Relaxed structures from a DFT study of the etch step (*Ge)2(*GeH)Ge(SH) + H2O(g) → (*Ge)2(*GeH)Ge(OH) + H2S(g) (H2O replacing SH) on Ge(100)-(2×1), with one SH and one H on each dimer, and every SH on the same side of the row

They can include metastable forms and reference structures, such as a clean host or a free molecule. Learned potentials proposed many of the starting structures, and made any amorphous part.

A slab (Ge56H26OS4), relaxed in r2SCAN+rVV10 with the first 32 atoms held:
87
Lattice="11.3135 0 0 0 11.3135 0 0 0 27.5" pbc="T T F"
H 3.677 0.849 6.008
H 9.332 0.846 6.002
H 4.809 1.98 6.006
H 10.468 1.982 6.001
H 0.847 3.673 6.001
H 6.505 3.678 6.008
H 1.982 4.81 6.002
H 7.637 4.81 6.006
H 3.674 6.501 6
H 9.333 6.506 6.008
H 4.812 7.637 6.001
H 10.465 7.64 6.005
H 0.85 9.334 6.009
H 6.503 9.33 6.001
H 1.98 10.467 6.006
H 7.641 10.466 6
Ge 2.828 0 6.938
Ge 8.485 0 6.938
Ge 0 2.828 6.938
Ge 5.657 2.828 6.938
Ge 2.828 5.657 6.938
Ge 8.485 5.657 6.938
Ge 0 8.485 6.938
Ge 5.657 8.485 6.938
Ge 1.414 1.414 8.353
Ge 7.071 1.414 8.353
Ge 4.243 4.243 8.353
Ge 9.899 4.243 8.353
Ge 1.414 7.071 8.353
Ge 7.071 7.071 8.353
Ge 4.243 9.899 8.353
Ge 9.899 9.899 8.353
Ge 11.291 0.024 9.76
Ge 8.505 2.811 9.758
Ge 2.803 2.852 9.76
Ge 0.017 5.637 9.758
Ge 5.638 5.679 9.762
Ge 2.852 8.463 9.756
Ge 8.464 8.504 9.762
Ge 5.679 11.289 9.755
Ge 4.244 1.412 11.077
Ge 7.079 4.249 11.095
Ge 9.898 7.068 11.095
Ge 1.418 9.899 11.08
Ge 9.895 1.419 11.252
Ge 1.407 4.246 11.251
Ge 4.246 7.074 11.254
Ge 7.066 9.895 11.253
Ge 5.664 2.818 12.44
Ge 0.011 8.482 12.446
Ge 2.842 11.302 12.443
Ge 8.496 5.652 12.479
Ge 8.476 0.004 12.702
Ge 11.301 2.841 12.714
Ge 2.817 5.67 12.703
Ge 5.655 8.486 12.724
Ge 1.489 1.335 13.967
Ge 6.991 1.492 14.006
Ge 4.312 4.165 13.969
Ge 7.158 7.004 14.026
Ge 1.335 7.155 14.016
Ge 9.971 9.823 13.976
Ge 4.161 9.976 14.023
Ge 9.827 4.323 14.053
Ge 3.357 2.295 15.227
Ge 6.178 5.113 15.239
Ge 0.523 10.796 15.236
Ge 5.135 0.524 15.274
Ge 7.957 3.335 15.287
Ge 10.812 6.183 15.305
Ge 9.049 7.965 15.279
Ge 2.296 9.015 15.282
H 5.489 0.181 16.729
H 8.277 2.912 16.727
H 11.233 5.849 16.739
H 2.652 8.658 16.732
S 11.279 0.278 17.258
S 2.78 3.051 17.268
S 5.527 5.806 17.293
S 8.58 8.754 17.325
H 4.896 4.653 17.602
H 10.604 10.479 17.623
H 2.369 1.855 17.733
O 8.695 5.508 17.877
H 8.701 7.538 17.905
H 7.731 5.398 17.955
H 9.084 4.789 18.384

A slab (Ge56H26OS4), relaxed in r2SCAN+rVV10 with the first 32 atoms held:
87
Lattice="11.3135 0 0 0 11.3135 0 0 0 27.5" pbc="T T F"
H 3.677 0.849 6.008
H 9.332 0.846 6.002
H 4.809 1.98 6.006
H 10.468 1.982 6.001
H 0.847 3.673 6.001
H 6.505 3.678 6.008
H 1.982 4.81 6.002
H 7.637 4.81 6.006
H 3.674 6.501 6
H 9.333 6.506 6.008
H 4.812 7.637 6.001
H 10.465 7.64 6.005
H 0.85 9.334 6.009
H 6.503 9.33 6.001
H 1.98 10.467 6.006
H 7.641 10.466 6
Ge 2.828 0 6.938
Ge 8.485 0 6.938
Ge 0 2.828 6.938
Ge 5.657 2.828 6.938
Ge 2.828 5.657 6.938
Ge 8.485 5.657 6.938
Ge 0 8.485 6.938
Ge 5.657 8.485 6.938
Ge 1.414 1.414 8.353
Ge 7.071 1.414 8.353
Ge 4.243 4.243 8.353
Ge 9.899 4.243 8.353
Ge 1.414 7.071 8.353
Ge 7.071 7.071 8.353
Ge 4.243 9.899 8.353
Ge 9.899 9.899 8.353
Ge 11.288 0.023 9.761
Ge 2.809 2.85 9.762
Ge 8.502 2.809 9.758
Ge 0.023 5.635 9.756
Ge 5.635 5.675 9.763
Ge 2.851 8.461 9.756
Ge 8.462 8.511 9.76
Ge 5.678 11.294 9.758
Ge 4.248 1.417 11.093
Ge 7.069 4.239 11.095
Ge 9.9 7.07 11.081
Ge 1.415 9.896 11.079
Ge 9.891 1.418 11.253
Ge 1.414 4.244 11.252
Ge 4.242 7.07 11.255
Ge 7.068 9.905 11.256
Ge 8.497 5.651 12.446
Ge 0.009 8.476 12.446
Ge 2.836 11.299 12.441
Ge 5.672 2.814 12.475
Ge 8.471 0.017 12.721
Ge 11.299 2.841 12.706
Ge 2.822 5.661 12.716
Ge 5.651 8.491 12.71
Ge 1.485 1.336 13.967
Ge 4.316 4.162 14.004
Ge 9.814 4.325 14.019
Ge 7.152 6.994 13.979
Ge 1.327 7.143 14.021
Ge 9.968 9.819 13.978
Ge 4.172 9.987 14.013
Ge 6.991 1.493 14.066
Ge 3.344 2.28 15.244
Ge 0.549 10.759 15.223
Ge 5.13 0.509 15.315
Ge 7.966 3.366 15.306
Ge 6.182 5.144 15.256
Ge 10.78 6.184 15.285
Ge 9.005 7.964 15.251
Ge 2.322 8.996 15.264
H 5.451 0.087 16.749
H 8.405 3.035 16.738
H 11.145 5.82 16.731
H 2.659 8.661 16.725
H 10.448 0.79 17.15
S 2.626 2.997 17.263
H 4.431 5.226 17.336
S 5.569 5.943 17.281
S 8.269 8.585 17.272
S 0.106 11.205 17.401
H 1.882 1.896 17.52
H 9.379 9.299 17.557
O 5.916 2.594 17.696
H 4.973 2.527 17.907
H 6.145 3.492 17.973

A slab (Ge56H26OS4), relaxed in r2SCAN+rVV10 with the first 32 atoms held:
87
Lattice="11.3135 0 0 0 11.3135 0 0 0 27.5" pbc="T T F"
H 3.677 0.849 6.008
H 9.332 0.846 6.002
H 4.809 1.98 6.006
H 10.468 1.982 6.001
H 0.847 3.673 6.001
H 6.505 3.678 6.008
H 1.982 4.81 6.002
H 7.637 4.81 6.006
H 3.674 6.501 6
H 9.333 6.506 6.008
H 4.812 7.637 6.001
H 10.465 7.64 6.005
H 0.85 9.334 6.009
H 6.503 9.33 6.001
H 1.98 10.467 6.006
H 7.641 10.466 6
Ge 2.828 0 6.938
Ge 8.485 0 6.938
Ge 0 2.828 6.938
Ge 5.657 2.828 6.938
Ge 2.828 5.657 6.938
Ge 8.485 5.657 6.938
Ge 0 8.485 6.938
Ge 5.657 8.485 6.938
Ge 1.414 1.414 8.353
Ge 7.071 1.414 8.353
Ge 4.243 4.243 8.353
Ge 9.899 4.243 8.353
Ge 1.414 7.071 8.353
Ge 7.071 7.071 8.353
Ge 4.243 9.899 8.353
Ge 9.899 9.899 8.353
Ge 11.291 0.025 9.76
Ge 8.507 2.809 9.757
Ge 2.802 2.851 9.761
Ge 0.02 5.635 9.758
Ge 5.638 5.679 9.761
Ge 2.851 8.464 9.756
Ge 8.463 8.504 9.762
Ge 5.678 11.291 9.756
Ge 4.24 1.411 11.08
Ge 7.075 4.242 11.09
Ge 9.898 7.065 11.092
Ge 1.416 9.901 11.082
Ge 9.898 1.421 11.255
Ge 1.407 4.245 11.257
Ge 4.244 7.074 11.251
Ge 7.068 9.898 11.252
Ge 5.661 2.818 12.441
Ge 0.01 8.48 12.444
Ge 2.838 11.303 12.449
Ge 8.501 5.638 12.469
Ge 8.471 0.012 12.703
Ge 11.301 2.839 12.725
Ge 2.821 5.669 12.705
Ge 5.651 8.49 12.718
Ge 1.493 1.335 13.983
Ge 6.987 1.497 14.009
Ge 4.317 4.166 13.973
Ge 7.139 6.976 13.999
Ge 1.334 7.155 14.013
Ge 9.971 9.827 13.972
Ge 4.16 9.979 14.026
Ge 9.816 4.315 14.062
Ge 3.351 2.305 15.245
Ge 9.019 7.953 15.233
Ge 0.507 10.799 15.249
Ge 5.131 0.531 15.275
Ge 7.949 3.331 15.311
Ge 6.175 5.103 15.269
Ge 10.805 6.185 15.296
Ge 2.289 9.019 15.28
H 5.498 0.176 16.724
H 8.279 2.868 16.732
H 11.229 5.873 16.735
H 2.652 8.648 16.728
H 4.224 5.991 16.898
H 7.136 8.245 17.205
S 11.185 0.196 17.284
S 2.614 2.874 17.283
S 5.467 5.7 17.331
S 8.427 8.605 17.338
H 10.051 10.782 17.295
H 3.748 3.53 17.61
O 8.546 5.379 17.593
H 8.636 6.307 17.863
H 9.025 4.866 18.25

A slab (Ge56H26OS4), relaxed in r2SCAN+rVV10 with the first 32 atoms held:
87
Lattice="11.3135 0 0 0 11.3135 0 0 0 27.5" pbc="T T F"
H 3.677 0.849 6.008
H 9.332 0.846 6.002
H 4.809 1.98 6.006
H 10.468 1.982 6.001
H 0.847 3.673 6.001
H 6.505 3.678 6.008
H 1.982 4.81 6.002
H 7.637 4.81 6.006
H 3.674 6.501 6
H 9.333 6.506 6.008
H 4.812 7.637 6.001
H 10.465 7.64 6.005
H 0.85 9.334 6.009
H 6.503 9.33 6.001
H 1.98 10.467 6.006
H 7.641 10.466 6
Ge 2.828 0 6.938
Ge 8.485 0 6.938
Ge 0 2.828 6.938
Ge 5.657 2.828 6.938
Ge 2.828 5.657 6.938
Ge 8.485 5.657 6.938
Ge 0 8.485 6.938
Ge 5.657 8.485 6.938
Ge 1.414 1.414 8.353
Ge 7.071 1.414 8.353
Ge 4.243 4.243 8.353
Ge 9.899 4.243 8.353
Ge 1.414 7.071 8.353
Ge 7.071 7.071 8.353
Ge 4.243 9.899 8.353
Ge 9.899 9.899 8.353
Ge 11.288 0.023 9.76
Ge 2.809 2.85 9.762
Ge 8.507 2.806 9.757
Ge 0.023 5.634 9.756
Ge 5.635 5.676 9.76
Ge 2.85 8.463 9.757
Ge 8.462 8.511 9.761
Ge 5.676 11.294 9.758
Ge 4.245 1.413 11.093
Ge 7.07 4.236 11.087
Ge 9.901 7.07 11.08
Ge 1.414 9.899 11.081
Ge 9.894 1.416 11.255
Ge 1.413 4.243 11.253
Ge 4.243 7.07 11.251
Ge 7.068 9.907 11.254
Ge 8.491 5.651 12.442
Ge 0.01 8.474 12.445
Ge 5.674 2.811 12.465
Ge 2.831 11.304 12.45
Ge 8.471 0.014 12.721
Ge 11.305 2.835 12.71
Ge 2.827 5.659 12.711
Ge 5.647 8.496 12.707
Ge 1.484 1.332 13.99
Ge 4.32 4.156 13.99
Ge 9.807 4.316 14.01
Ge 7.144 6.994 13.977
Ge 1.346 7.154 14.015
Ge 9.976 9.822 13.976
Ge 4.159 9.98 14.016
Ge 6.995 1.498 14.06
Ge 6.176 5.141 15.249
Ge 9.031 7.934 15.229
Ge 5.124 0.515 15.298
Ge 3.351 2.288 15.259
Ge 7.966 3.368 15.314
Ge 10.8 6.169 15.257
Ge 2.3 9.015 15.282
Ge 0.513 10.783 15.255
H 5.452 0.078 16.731
H 8.392 3.033 16.744
H 11.143 5.83 16.717
H 2.659 8.651 16.73
H 1.39 2.747 17.102
H 7.55 9.198 17.136
H 4.288 5.276 17.187
S 11.186 0.15 17.293
S 2.706 2.889 17.339
S 5.491 5.881 17.28
S 8.572 8.361 17.396
H 10.3 10.454 17.455
O 5.843 2.606 17.664
H 5.862 3.544 17.909
H 5.255 2.194 18.305

A slab (Ge56H24OS3), relaxed in r2SCAN+rVV10 with the first 32 atoms held:
84
Lattice="11.3135 0 0 0 11.3135 0 0 0 27.5" pbc="T T F"
H 3.677 0.849 6.008
H 9.332 0.846 6.002
H 4.809 1.98 6.006
H 10.468 1.982 6.001
H 0.847 3.673 6.001
H 6.505 3.678 6.008
H 1.982 4.81 6.002
H 7.637 4.81 6.006
H 3.674 6.501 6
H 9.333 6.506 6.008
H 4.812 7.637 6.001
H 10.465 7.64 6.005
H 0.85 9.334 6.009
H 6.503 9.33 6.001
H 1.98 10.467 6.006
H 7.641 10.466 6
Ge 2.828 0 6.938
Ge 8.485 0 6.938
Ge 0 2.828 6.938
Ge 5.657 2.828 6.938
Ge 2.828 5.657 6.938
Ge 8.485 5.657 6.938
Ge 0 8.485 6.938
Ge 5.657 8.485 6.938
Ge 1.414 1.414 8.353
Ge 7.071 1.414 8.353
Ge 4.243 4.243 8.353
Ge 9.899 4.243 8.353
Ge 1.414 7.071 8.353
Ge 7.071 7.071 8.353
Ge 4.243 9.899 8.353
Ge 9.899 9.899 8.353
Ge 11.292 0.022 9.76
Ge 8.512 2.807 9.756
Ge 2.806 2.85 9.76
Ge 0.014 5.637 9.759
Ge 5.636 5.679 9.759
Ge 2.851 8.467 9.758
Ge 8.463 8.505 9.762
Ge 5.677 11.289 9.757
Ge 4.243 1.409 11.083
Ge 7.08 4.246 11.079
Ge 9.893 7.068 11.097
Ge 1.417 9.903 11.088
Ge 1.406 4.243 11.248
Ge 9.901 1.414 11.254
Ge 4.245 7.076 11.251
Ge 7.068 9.898 11.253
Ge 5.679 2.814 12.429
Ge 0.011 8.478 12.45
Ge 2.831 0.003 12.46
Ge 8.476 5.656 12.471
Ge 8.482 0.001 12.707
Ge 11.31 2.833 12.717
Ge 2.821 5.662 12.694
Ge 5.655 8.49 12.719
Ge 4.328 4.163 13.943
Ge 1.486 1.339 14.015
Ge 7.006 1.499 14.011
Ge 9.811 4.313 14.022
Ge 7.135 6.996 14.032
Ge 1.35 7.155 14.015
Ge 9.98 9.823 13.986
Ge 4.155 9.975 14.019
Ge 3.393 2.306 15.23
Ge 5.146 0.521 15.262
Ge 7.961 3.346 15.296
Ge 6.164 5.111 15.263
Ge 10.805 6.171 15.264
Ge 9.04 7.944 15.255
Ge 2.296 9.018 15.292
Ge 0.512 10.793 15.27
H 5.497 0.176 16.719
H 8.337 2.958 16.733
H 11.159 5.822 16.721
H 2.666 8.644 16.734
O 5.629 5.607 16.897
H 2.156 3.843 17.104
H 7.565 9.149 17.196
S 11.206 0.189 17.297
H 5.026 4.942 17.261
S 3.085 2.91 17.384
S 8.646 8.381 17.426
H 10.344 10.479 17.488
